Q: What does PET-OMat-S (machine-learned potential) give for Y₂Sc₂InN₅ (C2/m, #12)?
A: The Hill shear modulus is 106.0 GPa and the VRH Young's modulus is 262.0 GPa.

Q: What does Stillinger-Weber (force field) give for Cd2HgSe3 (P3m1)?
A: The Hill shear modulus is 26.47 GPa, the VRH Young's modulus is 68.05 GPa, the C11 is 91.32 GPa, the C12 is 35.08 GPa, the C13 is 32.27 GPa and the C33 is 94.19 GPa.

Task: estimate the SevenNet-l3i5 (machine-learned potential) result for pyrochlore Lu₂Zr₂O₇.
Answer: Hill shear modulus 84.83 GPa, VRH Young's modulus 217.5 GPa, C11 310.1 GPa, C12 94.04 GPa, C44 72.12 GPa and maximum zone-centre vibrational frequency of the computational cell 755.8 cm-1

Q: What does SevenNet-0 (machine-learned potential) give for In₆AlGaN₈ (Cm, #8)?
A: The Hill shear modulus is 56.97 GPa, the VRH Young's modulus is 149.3 GPa, the maximum zone-centre vibrational frequency of the computational cell is 607.2 cm-1 and the In₃GaN₄–In₃AlN₄ mixing energy (Pm endmembers as reference) is -0.902 meV/atom.

Q: What does PBEsol give for Al₄PN₃ (P-43m, #215)?
A: The Hill shear modulus is 82.90 GPa, the VRH Young's modulus is 211.1 GPa, the maximum zone-centre vibrational frequency of the computational cell is 565.6 cm-1, the AlN–AlP mixing energy (F-43m endmembers as reference) is 267.8 meV/atom, the polycrystalline Poisson's ratio ν (Hill average) is 0.273 and the empirically estimated Vickers hardness is 12.52 GPa.

Task: estimate the PET-OMat-S (machine-learned potential) result for IrCo₂Ni (P3m1, #156).
Answer: Hill shear modulus 104.0 GPa, VRH Young's modulus 267.6 GPa, C11 376.6 GPa, C12 145.8 GPa, C13 117.5 GPa and C33 360.7 GPa

Task: estimate the PET-MAD-S 1.6+D3(BJ) (machine-learned potential) result for AgBiPCl (R3m, #160).
Answer: Hill shear modulus 7.83 GPa, VRH Young's modulus 22.35 GPa, C11 74.60 GPa, C12 42.83 GPa, C13 45.14 GPa and C33 52.89 GPa

Q: What does EAM (force field) give for L10 NiPd (P4/mmm, #123)?
A: The Hill shear modulus is 49.43 GPa, the VRH Young's modulus is 134.1 GPa, the C11 is 227.1 GPa, the C12 is 94.85 GPa, the C13 is 140.9 GPa and the C33 is 188.5 GPa.

Q: What does EAM (force field) give for Ta₈Co₃Ni (P422, #89)?
A: The Hill shear modulus is 49.48 GPa, the VRH Young's modulus is 134.7 GPa, the maximum zone-centre vibrational frequency of the computational cell is 304.4 cm-1, the Ta₂Co–Ta₂Ni mixing energy (I4/mcm endmembers as reference) is 0.339 meV/atom, the polycrystalline Poisson's ratio ν (Hill average) is 0.361 and the longitudinal wave velocity of the polycrystalline aggregate is 3.916 km/s.

Task: estimate the MACE-MPA-0+D3(BJ) (machine-learned potential) result for Li₆AsPO₈ (Pm, #6).
Answer: Hill shear modulus 41.18 GPa, VRH Young's modulus 104.8 GPa, maximum zone-centre vibrational frequency of the computational cell 967.2 cm-1, polycrystalline Poisson's ratio ν (Hill average) 0.273, longitudinal wave velocity of the polycrystalline aggregate 6.842 km/s and aggregate shear-wave velocity V_S 3.823 km/s

Q: What does PET-OMAD-S (machine-learned potential) give for PtPb₄ (Ccce, #68)?
A: The Hill shear modulus is 7.84 GPa and the VRH Young's modulus is 22.20 GPa.

Q: What does PET-OMat-S (machine-learned potential) give for Al₂B₂PN₃ (P3m1, #156)?
A: The Hill shear modulus is 73.64 GPa, the VRH Young's modulus is 195.6 GPa, the C11 is 290.7 GPa, the C12 is 158.7 GPa, the C13 is 89.91 GPa and the C33 is 460.1 GPa.